DFT results

Q: What does PBE give for tetragonal AuPb2 (#140)?
A: The formation enthalpy is -0.09 eV atom⁻¹.
In experiments on it, the formation enthalpy is -1.5 kcal/mol (298 K).

Task: estimate the r2SCAN+U result for monoclinic K3CrO4 (#5).
Answer: formation enthalpy -1.95 eV atom⁻¹

Task: estimate the HSEsol result for rhombohedral TmAgTe2 (#166).
Answer: formation enthalpy -1.00 eV atom⁻¹

Q: What does r2SCAN+rVV10 give for triclinic Tl2SnTe2 (#1)?
A: The formation enthalpy is -0.30 eV atom⁻¹.

Q: What does r2SCAN give for tetragonal OsInGa2 (#113)?
A: The formation enthalpy is -0.22 eV atom⁻¹.

Task: estimate the r2SCAN result for monoclinic Ba3Ti2O7 (#5).
Answer: formation enthalpy -3.26 eV atom⁻¹

Task: estimate the r2SCAN+rVV10 result for orthorhombic Cs2Au2ICl5 (#65).
Answer: formation enthalpy -1.23 eV atom⁻¹

Task: estimate the PBE result for hexagonal DyCo3B2 (#191).
Answer: formation enthalpy -0.50 eV atom⁻¹

Q: What does r2SCAN give for triclinic Ca3Lu2Hf3O12 (#1)?
A: The formation enthalpy is -3.67 eV atom⁻¹.

Task: estimate the PBE result for ErPtSi (P-62m).
Answer: formation enthalpy -1.11 eV atom⁻¹

Task: estimate the r2SCAN result for tetragonal BaCu2GeP3 (#131).
Answer: formation enthalpy -0.47 eV atom⁻¹

Task: estimate the HSE06 result for tetragonal Rb2MnClF4 (#123).
Answer: formation enthalpy -2.57 eV atom⁻¹

Q: What does PBE give for Cu3AsS4 (I-42m)?
A: The formation enthalpy is -0.21 eV atom⁻¹.
Measurements on Cu3AsS4 (phase not stated) find a formation enthalpy of -172.2 kJ/mol (298 K, EMF).

Task: estimate the r2SCAN+rVV10 result for cubic NaBaBi (#216).
Answer: formation enthalpy -0.87 eV atom⁻¹

Task: estimate the r2SCAN+U result for tetragonal CoVO4 (#109).
Answer: formation enthalpy -1.77 eV atom⁻¹

Q: What does r2SCAN+rVV10 give for rhombohedral LuAgTe2 (#166)?
A: The formation enthalpy is -0.94 eV atom⁻¹.

Task: estimate the r2SCAN+U result for trigonal Ba2NiMoO6 (#164).
Answer: formation enthalpy -2.35 eV atom⁻¹

Q: What does r2SCAN give for MgCdSe2 (Pna21)?
A: The formation enthalpy is -1.12 eV atom⁻¹.

Task: estimate the PBE result for K2YAuTe3 (P63/mmc).
Answer: formation enthalpy -1.09 eV atom⁻¹

Task: estimate the PBE result for orthorhombic LuSbO4 (#65).
Answer: formation enthalpy -2.27 eV atom⁻¹

Task: estimate the HSE06 result for cubic AgBr (#221).
Answer: formation enthalpy -0.31 eV atom⁻¹
In experiments on AgBr (Fm-3m), the formation enthalpy is -100.37 kJ/mol (298 K).

Q: What does r2SCAN+rVV10 give for hexagonal Hf5Ge3B (#193)?
A: The formation enthalpy is -0.83 eV atom⁻¹.

Task: estimate the r2SCAN result for trigonal Al2SiCN2 (#156).
Answer: formation enthalpy -1.17 eV atom⁻¹

Task: estimate the r2SCAN result for tetragonal WMnB2 (#109).
Answer: formation enthalpy -0.42 eV atom⁻¹

Q: What does r2SCAN give for gamma'-MoC?
A: The formation enthalpy is -0.13 eV atom⁻¹.
Experimentally, MoC (phase not stated) has a formation enthalpy of -8.368 kJ/mol (298 K).

Q: What does r2SCAN+rVV10 give for orthorhombic ZnCo2S4 (#31)?
A: The formation enthalpy is -0.38 eV atom⁻¹.

Task: estimate the r2SCAN result for hexagonal Ba2Rh3Pb (#194).
Answer: formation enthalpy -0.23 eV atom⁻¹

Q: What does r2SCAN+rVV10 give for tetragonal Rb2VNCl5 (#139)?
A: The formation enthalpy is -1.80 eV atom⁻¹.

Q: What does r2SCAN give for Al2TeO6 (P-31m)?
A: The formation enthalpy is -2.29 eV atom⁻¹.

Q: What does PBE give for CrSi2-type WAl2 (P6222)?
A: The formation enthalpy is -0.02 eV atom⁻¹.

Task: estimate the r2SCAN result for CsN5 (I4cm).
Answer: formation enthalpy -0.02 eV atom⁻¹

Task: estimate the r2SCAN+rVV10 result for LiCa3CCl3 (Pm-3m).
Answer: formation enthalpy -1.45 eV atom⁻¹